DFT results

Crystal & Symmetry & System & Theory & Result \\
\hline
SiC & F-43m & P on Si's site at the antiphase boundary on (110), after sliding sideways from the ideal structure, charge +1 & r²SCAN & shortest interatomic distance from P at the site adjacent to the fault plane (closest site) 1.809 Å; d$_{NN}$(P) far from the fault 1.823 Å \\
Ta & Im-3m & P on Ta's site at the 1/2⟨111⟩ screw dislocation, Burgers vector 1/2⟨111⟩, line along ⟨111⟩, one defect per 8.5 Å of line & GGA-PBEsol & nearest-neighbor distance of P at the dislocation core 2.61 Å; Löwdin atomic charge of P at the dislocation core -0.13 e; distance of the lowest-energy site from the dislocation core centre 1.9 Å; Voronoi excess volume of its most favourable core site before segregation 2.5 % \\
cubic boron nitride (BN) & #216 & P on N's site at the intrinsic stacking fault on (111), charge state 0 & r²SCAN & shortest interatomic distance from P at the site adjacent to the fault plane (closest site) 1.771 Å; d$_{NN}$(P) far from the fault 1.767 Å; V$_{rel}$ (far from the fault) 10.8 Å^3 \\
Cu & Fm-3m & P on Cu's site at the 1/2⟨110⟩ 60° dislocation, Burgers vector 1/2⟨110⟩, line along ⟨110⟩, glide plane (111), one defect per 7.6 Å of line & GGA-PBEsol & nearest-neighbor distance of P at the dislocation core 2.37 Å; Löwdin atomic charge of P at the dislocation core -0.87 e; distance of the lowest-energy site from the dislocation core centre 3.5 Å; Voronoi excess volume of its most favourable core site before segregation -2.9 % \\
cubic metallic rhodium (Rh) & #225 & P on Rh's site at the 1/2⟨110⟩ 60° dislocation, dislocation with b = 1/2⟨110⟩ lying along ⟨110⟩ in the (111) slip plane, defect–image distance 8.0 Å along the line & GGA-PBEsol & d$_{NN}$(P) in the bulk 2.61 Å; Löwdin charge of P in the bulk -0.11 e \\
hexagonal elemental ruthenium (Ru) & #194 & P on Ru's site at the prismatic ⟨a⟩ edge dislocation, Burgers vector b = 1/3⟨11-20⟩, dislocation line ∥ [0001], glide plane (1$\bar{1}$00), defect spacing along the line 8.5 Å & GGA-PBEsol & nearest-neighbor distance of P at the dislocation core 2.3 Å; Löwdin atomic charge of P at the dislocation core -0.05 e; distance of the lowest-energy site from the dislocation core centre 0.8 Å; Voronoi excess volume of its most favourable core site before segregation 3.6 % \\